Calculated properties

amorphous oxide with a metal composition of In:Ga:Zn = 5:1:6, Zn atom (bonded to 4 O; 2.80 Å from the defect) at an O vacancy holding two H (charge 0; as two H on metals; the missing O was bonded to 1 In and 2 Zn; nearest metals Zn at 1.9 Å, In at 2.1 Å, Zn at 2.1 Å, Zn at 2.8 Å and Zn at 3.0 Å) by r2SCAN (remark: such values missed their lab check; a learned potential made the glass; includes a lasting rearrangement of the glass) -> ⁶⁷Zn NMR quadrupolar coupling parameter C_Q 26.5 MHz, EFG asymmetry parameter η 0.26
4H-SiC (P63mc), Cl on C's site next to Sc on Si's site, 4H polytype, charge +1, spin 1/2, on the quasi-cubic site of C and the quasi-cubic site of Si, about Cs symmetry, nucleus: Cl with 3 Si at 2.24 to 2.53 Å and 1 Sc at 2.49 Å, part of the defect, 2.53 Å from the atom with the most spin by DD-PBE0 on HSE06 geometries (remark: the isotropic part lacks core polarization) -> Fermi contact term for ³⁵Cl 85.4 MHz, anisotropic ³⁵Cl hyperfine parameter b (A∥ = a + 2b) 1.50 MHz
tetragonal IrO2 (No. 136), interstitial argon diffusion by r2SCAN (remark: not checked against measurements; the small cell strains the saddle, raising its energy) -> E_m (3D diffusion, without ZPE) 2.67 eV, ZPE-corrected migration barrier for 3D diffusion 2.66 eV
bare monoclinic ZrO2(-111), reacted HI (split into I (on Zr) and H (on O)), coverage 0.75 per nm² by r²SCAN on r²SCAN+rVV10 geometries (remark: other products may be lower) -> adsorption-induced vacuum level shift ΔE_vac (relative to the surface without adsorbate) 0.30 eV
rhombohedral ZnInGaO4 (No. 160), calcium-on-gallium substitution (Ca_Ga), ordered model, charge -1, no free-carrier scattering, 1e20 defects/cm³ by r²SCAN + T-matrix and Boltzmann transport (remark: this method missed its lab check on dopants that give free carriers; the real, disordered material conducts heat much less well) -> mean phonon-defect scattering rate at 1.5 THz (mass perturbation only) 0.094 ns⁻¹, mean phonon-defect scattering rate at 4 THz (mass perturbation only) 1.6 ns⁻¹
one Nb atom on a substrate-free InSe single layer with an isolated Se vacancy in the uppermost Se plane by HSE06+rVV10 on r²SCAN+rVV10 geometries (remark: not checked against measurements; a trap on the path costs more to leave; from below, a trap on the path costs more to leave; the highest hop lies on one face, not in the crossing; assumes that the spin changes freely) -> top-to-bottom penetration barrier (E_b) from the as-landed adsorbed state 1.60 eV, ΔE‡ for upward passage through the sheet, relative to the landing site on the lower face 0.67 eV
GaN, pair made of an indium-on-gallium substitution and a calcium-on-gallium substitution (In_Ga–Ca_Ga), charge +1, spin 1, about Cs symmetry, nucleus: N with 3 Ga at 1.96 to 1.99 Å and 1 Ca at 2.26 Å, with the most spin, mean of 2 alike by DD-PBE0 on HSE06 geometries -> ¹⁴N Fermi contact hyperfine constant 11.9 MHz, dipolar hyperfine coupling T of ¹⁴N (A∥ = A_iso + 2T) 16.4 MHz, C_Q(¹⁴N) 3.40 MHz, spin density integrated over the atom's Voronoi cell 0.692 electrons
ZnO, pair made of an oxygen vacancy defect and a sulfur-on-oxygen substitution (Vac_O–S_O), charge +1, spin 1/2, about Cs symmetry, nucleus: O with 4 Zn at 1.94 to 1.99 Å, 4.73 Å from the atom with the most spin, mean of 2 alike by DD-PBE0 on HSE06 geometries (remark: this charge is never the stable one) -> ¹⁷O A_iso -15.1 MHz, anisotropic part b of the ¹⁷O hyperfine interaction (A∥ = a_iso + 2b) -3.63 MHz, ¹⁷O NQCC -0.84 MHz, spin density integrated over the atom's Voronoi cell 0.023 electrons
cubic Ni (No. 225), step edge parallel to [010] between (100) terraces, unreconstructed, one layer high by r²SCAN+rVV10 on rescaled PBEsol geometries (remark: not checked against measurements; not resolved from the numerical error) -> step-step repulsion strength A (energy per length A/w² at step spacing w) 9 meV Å
amorphous Ga-Zn oxide (Ga:Zn = 1:2), Zn atom (bonded to 4 O; 2.59 Å from the defect) at interstitial H (charge -1; as a hydroxyl; nearest metals Ga at 2.5 Å, Zn at 2.6 Å, Ga at 2.7 Å, Zn at 2.7 Å and Zn at 2.7 Å) by LAK on r²SCAN geometries (remark: such values missed their lab check; a learned potential made the glass; metals trap two of the electrons, and in HSE06 such forms are almost never as stable as charge +1) -> ⁶⁷Zn NMR quadrupolar coupling parameter C_Q -17.8 MHz
beta-Ga2O3 (C2/m), C on O's site next to S on O's site, charge +1, spin 1/2, on the O site with 3 Ga at a mean 1.91 Å and the O site with 3 Ga at a mean 1.91 Å, about C1 symmetry by HSE06 (remark: this charge is never the stable one) -> total spin-up minus spin-down population of the C atoms 0.65 electrons, total spin-up minus spin-down population of the Ga atoms 0.09 electrons, total spin-up minus spin-down population of the O atoms 0.14 electrons, total spin-up minus spin-down population of the S atoms 0.11 electrons
clean monoclinic HfO2(-111) surface, O atom (in C12H10Co2O6; bonded to C, and to Hf of the surface; O-C 1.17 Å, O-surface Hf 2.55 Å; one of 2 alike) of reacted dicobalt hexacarbonyl tert-butylacetylene (rearranged), coverage 0.76 per nm² by r²SCAN on r²SCAN+rVV10 geometries (remark: other products may be lower) -> initial-state Bader charge of O (no core hole) -1.19 e, full span of initial-state O 1s XPS shifts within the set of like atoms (highest − lowest) 0.40 eV
gaseous Cr(CO)4(PMe3), name: tetracarbonyl(trimethylphosphine)chromium by ωB97M-V//ωB97X-D3(BJ) (remark: a ground state's spin is unsure) -> E(cation, optimized) − E(cation, neutral geometry) -0.46 eV
a regular Si-N bond near the interface of nitrided SiO2 on Si(001), 0.0 Å into the amorphous SiO2 from interface 2, total charge 0, reaction: Si-N + H2 → Si-H + H-N by r²SCAN + harmonic transition-state theory (remark: one path at one site in one model; only H's modes are counted; no tunnelling; not checked against measurements) -> ratio of forward rate constants for H and D, k_f(H)/k_f(D), at 125 °C 2.0, ratio of forward rate constants for H and D, k_f(H)/k_f(D), at 400 °C 2.0, k_r,H/k_r,D at 125 °C 3.8, k_r,H/k_r,D at 400 °C 2.5
Ge dangling bond (backed by three Si) with added OH near the interface of SiO2 on relaxed Si0.75Ge0.25(001), 0.6 Å into the Si0.75Ge0.25 from interface 2 by HSE06 (remark: one site in one model; the passivant doesn't stay bonded at the defect; the defect moves or rebonds away from this site; its rebonding leaves an atom further out short of a bond; its depth differs with its charge) -> net spin moment of the cell at charge -2 0.00 μ_B
atomic H adsorbed on Si-terminated IrSi(011) (axes b < a < c) precovered with 19.1 Ir per nm², 1.57 nm² cell by rev-vdW-DF2 -> total net Bader charge summed over the adsorbate atoms -0.03 e, Δφ on adsorption -0.02 eV, maximum harmonic vibrational wavenumber of the adsorbate 2199 cm-1
interstitial N2 in amorphous In-Zn-O (In:Zn = 1:3) by HSE06 (remark: a learned potential made the glass; not checked against measurements; a lower hop is often missed; one hop doesn't show how mobile it is; the sites that gave a value needn't be typical) -> std. dev. among sites neighboring voids of the lowest single-hop E_a for N2 migration (charge 0) 0.37 eV
amorphous In-Zn-O with In:Zn = 2:1, In atom (bonded to 5 O; 3.74 Å from the defect) at an O vacancy holding two H (charge 0; as two H on metals; the missing O was bonded to 1 In and 2 Zn; nearest metals Zn at 2.0 Å, In at 2.1 Å, Zn at 2.3 Å, In at 3.4 Å and In at 3.4 Å) by r2SCAN (remark: such values missed their lab check, which had only other elements; a learned potential made the glass) -> C_Q(¹¹⁵In) -253 MHz, EFG asymmetry parameter η 0.18
amorphous In-Zn-O with In:Zn = 1:1, In atom (bonded to 6 O; to 5 O without the defect; 3.77 Å from the defect) at an O vacancy (charge +2; the missing O was bonded to 3 In and 1 Zn; nearest metals In at 2.0 Å, Zn at 2.2 Å, In at 2.4 Å, In at 2.5 Å and In at 3.5 Å) by r2SCAN (remark: such values missed their lab check, which had only other elements; a learned potential made the glass) -> C_Q(¹¹⁵In) 194 MHz, EFG asymmetry parameter η 0.61
gas-phase ligand exchange between BBr3 and SiH2I2 to form BBr2I and SiH2BrI by PW6B95-D3(BJ)//ωB97X-D3(BJ) (remark: not checked against measurements) -> singlet TS enthalpy relative to isolated reactants (T = 298 K) 101.3 kJ/mol
1L-TiOI2 in the NbOI2-type phase, relaxed from a polar start by r²SCAN+rVV10 (remark: not checked against measurements) -> absolute Γ-point VBM position (referenced to the vacuum above) -5.512 eV, CBM energy at the Γ point referenced to the top-surface vacuum level -5.066 eV
adsorbed SiH4 on Si-terminated NiSi2(111) carrying 15.6 pre-adsorbed Ni per nm², 1.15 nm² cell by optB88-vdW//rev-vdW-DF2 (remark: the same calculation in rev-vdW-DF2 missed its lab check on clean surfaces) -> ΔE_ads (negative for stable adsorption) -1.27 eV
pristine tungsten (110) surface, one impact of a neutral 50 eV Ar atom, incident at 55° from the normal, on a line that passes 1.26 Å from W at the top and 1.01 Å from W at the top, slab at 0 K, depths below the host's highest atom, negative above it by r²SCAN molecular dynamics (remark: one trajectory, not a mean) -> depth of the incident particle at 74.8 fs -4.27 Å
Si0.5Ge0.5(100)-(2×1), with one H on each dimer atom, etch step (*Ge)(*Si)(*SiH)Ge(OH) + H2O(g) → (*Ge)(*Si)Ge(OH)2 + *SiH2 (H2O breaking the Ge-Si dimer bond), at the Ge that starts bonded to O at 1.81, Si at 2.40, Si at 2.48 and Ge at 2.45 Å, whose 2.48 Å bond breaks, 1.22 nm² cell by transition-state theory on HSE06-D3(BJ)//r²SCAN+rVV10 (remark: r2SCAN+rVV10 missed its lab check on barriers; one random arrangement of the alloy) -> log10 of the forward rate per vacant site (s⁻¹) from the gas at a reactant partial pressure of 1 Torr and 25 °C -14.7, log10 of the forward rate per vacant site (s⁻¹) from the gas at a reactant partial pressure of 1 Torr and 250 °C -7.4, log10 of the forward rate per vacant site (s⁻¹) from the gas at a reactant partial pressure of 1 Torr and 600 °C -3.4, log10(k/s⁻¹) for barrier crossing from the adsorbed state at 25 °C -11.7, log10(k/s⁻¹) for barrier crossing from the adsorbed state at 250 °C -1.6, log10(k/s⁻¹) for barrier crossing from the adsorbed state at 600 °C 3.7
Zn4SeS3 (P-43m), Br on S's site, an ordered alloy by r2SCAN -> QTAIM charge of the Br atom with the defect in the +1 charge state -0.57 e
amorphous Ga-Zn-O with Ga:Zn = 1:5, Zn atom (bonded to 4 O; 3.77 Å from the defect) at interstitial H (charge -1; as a hydroxyl; nearest metals Zn at 2.3 Å, Zn at 2.3 Å, Ga at 2.4 Å, Zn at 2.4 Å and Zn at 2.6 Å) by LAK on r²SCAN geometries (remark: such values missed their lab check; a learned potential made the glass; it may ionize in a larger cell; metals trap two of the electrons, and in HSE06 such forms are almost never as stable as charge +1; the sign means little, as η is near 1) -> ⁶⁷Zn NMR quadrupolar coupling parameter C_Q -22.3 MHz
gas-phase ion-pair formation e⁻ + Hf(CF3)(NMe2)3 → Hf(CF3)(NMe2)2⁺ (rearranged) + NMe2⁻ + e⁻ by PBE0-D3(BJ)//ωB97X-D3(BJ) (remark: not checked against measurements) -> thermodynamic energy threshold E_thr at 0 K 7.95 eV
thermal ALD of Co on Co(0001) from Co(iPr-amd)2, then N2O, doses: 10 Pa for 2 s then 100 Pa for 10 s, with 5 s purges, iPr-amd: N,N'-diisopropylacetamidinate by a mean-field microkinetic model on rev-vdW-DF2 (worse than guessing on published processes) (remark: this model missed its lab check; may miss an oxide, with no Hubbard U; the precursor already loosens a ligand as it lands; the model has no sink for the precursor's carbon, so any that stays limits growth; no sign that the precursor is stable; saturation is unsure, as dense layers rebuild the surface; rests on which adsorbates are assumed to crowd each other; the precursor may go on decomposing, so the real window may end far lower; the film may be impure) -> upper temperature limit of the ALD window (scanned from 50 to 400 °C) 400 °C
clean TiN(100), ordered monolayer of the phosphonic acid C18H39O3P (R-PO(OH)2 → RPO3H* + ½ H2, R = octadecyl) by rev-vdW-DF2 (remark: this kind of calculation missed its lab check) -> optimal packing density among 3.2, 3.74 and 4.48 (lowest energy per molecule) 4.48 molecules/nm²
near-interface V_O–H complex for Al-doped HfO2/SiO2 on Si(001), 0.5 Å into the amorphous SiO2 from interface 2, the first interface of SiO2 with HfO2 by HISS (remark: one site in one model; shallow levels aren't counted; the passivant doesn't stay bonded at the defect; includes a wider rearrangement of the stack) -> charge state of lowest formation energy with E_F at the silicon valence band edge 1 e, defect charge state with the Fermi level at the Si conduction band edge -1 e
cubic LiF (No. 225), (2 1 1) facet, 15.5 Å slab, with a stepped cut in a cell of 5.64 × 6.91 Å, for the Li atom 1.52 Å below the outermost atom by r2SCAN (remark: the clean faces are a reconstruction, which may need heat to form) -> partial charge from Bader analysis 0.91 e, minimum Li-F distance 1.832 Å
wurtzite ZnO co-doped with Na (4.17% of cation sites) and Y (4.17% of cation sites), stress-free, one quasi-random Zn44Na2Y2O48 cell, uniform polarization reversal through the layered hexagonal structure by r²SCAN+rVV10 (remark: not checked against measurements) -> ΔE_sw (switching barrier) 84.4 meV per formula unit, energy of the polarization-reversed state with respect to the starting state, for a fixed dopant arrangement 4.0 meV per formula unit, P_sp (half the switching charge along c) 80.0 μC cm⁻²